At the rev-vdW-DF2 level, the reaction Ni(CH3CH(CH2)NCHCHNCH(CH3)CH3)(iPr-dad)* → Ni(iPr-dad)* + CH3CH(CH2)NCHCHNCH(CH3)CH3* on Al-terminated NiAl(100) (iPr-dad: 1,4-diisopropyl-1,4-diazabutadiene) (remark: the saddle has no imaginary mode on a rigid slab; DFT didn't follow the whole path) shows a Ni–N distance in the transition state, breaking bond of 3.06 Å, a total net Bader charge of the adsorbed species in the TS geometry of -4.81 e and a zero-point vibrational energy correction to the forward reaction barrier of -0.02 eV.